tetragonal CsBa2Sr2Ca2H5S4 (I4/mmm) | r2SCAN | net magnetization 0.00 Bohr magnetons per atom
KMnS2 (C2/c) | HSE06 | theoretical Eg^dir 1.52 eV
LaInBiN (R3m) | HSE06 | formation enthalpy -0.68 eV per atom
triclinic AgBi2TaTe2O10 (P-1) | HSE06 | formation enthalpy -1.33 eV per atom
trigonal platinum thorium oxide Pt2ThO6 (2-1-12) surface (P-31m) | r2SCAN | specific surface energy 1.59 J m⁻²
B1 magnesium oxide | r2SCAN+rVV10, without spin-orbit coupling, averaged at 300 K, over all directions | mean hole effective mass mh* 2.22 m₀
tetragonal scandium platinum tin antimonide Sc2Pt2SnSb (1 1 0) surface (P-4m2) | r2SCAN | specific surface energy 1.42 J m⁻²
triclinic cesium tantalum telluride CsTa8Te12 (P-1) | r2SCAN+rVV10 | shear modulus G 12 GPa | Young's modulus of elasticity 31 GPa
monoclinic Mo2SiSe4S2 (P21/c) | r2SCAN | density 4.41 g cm⁻³ | decomposition energy (negative if stable) 21 meV per atom | cohesion energy 4.28 eV per atom
CuAlTeS (Cc) | r2SCAN | density 4.62 g cm⁻³ | decomposition energy (negative if stable) 45 meV per atom | cohesion energy 3.83 eV per atom
monoclinic lithium niobium oxide Li5NbO5 (C2/m) | r2SCAN | V/N 9.7 A^3/atom
rhombohedral In3SbTe4 (R-3m) | r2SCAN+rVV10 | density 6.66 g cm⁻³ | decomposition energy (negative if stable) 88 meV per atom | cohesion energy 2.88 eV per atom | DOS(EF) 0.41 per eV per atom
orthorhombic Ac2SiO4Te (Pbcm) | r2SCAN+rVV10 | V/N 18.1 A^3/atom
orthorhombic intermetallic SrPd5Sn3 (Cmcm) | r2SCAN+rVV10 | net magnetization 0.00 Bohr magnetons per atom
cubic lanthanum palladium hydride LaPdH3 (Pm-3m) | r2SCAN | V/N 11.3 A^3/atom
AlZrTaO6 (P321) | r2SCAN | density 6.73 g cm⁻³ | decomposition energy (negative if stable) 35 meV per atom | cohesion energy 7.16 eV per atom
cubic zinc tantalum nitride ZnTa2N4 (Fd-3m) | r2SCAN | B0 223 GPa
BiZr31O64 (I-4m2) | r2SCAN | theoretical bandgap 1.21 eV
monoclinic Cu5AuGa2Al4O12 (P2/m) | HSE06 | theoretical Eg^dir 2.90 eV
LaYN2 (P4/nmm) | r2SCAN+rVV10 | net magnetization 0.00 Bohr magnetons per atom
Zn15Ni13Co2O30(OH)2 (Cm) | r2SCAN+U | net magnetization 0.00 Bohr magnetons per atom
monoclinic NdHfGeTaO8 (C2) | r2SCAN | electronic contribution to the dielectric constant 4.46 | min. optical phonon freq. (Γ point) 100 cm-1 | highest phonon frequency at Γ with the non-analytical term correction 814 cm-1
rhombohedral strontium vanadium oxide Sr7V4O17 (R-3m) | r2SCAN+rVV10 | V/N 15.7 A^3/atom
Sc4Ti4TeO16 (P-1) | r2SCAN | B0 118 GPa